First-principles data

HSE06, on the structure from r2SCAN, of the electrons alone, at long wavelengths gives SbSiTe3 (space group R-3) a refractive index from the HSE06 hybrid functional of 3.629 and a HSE06 birefringence of 1.271.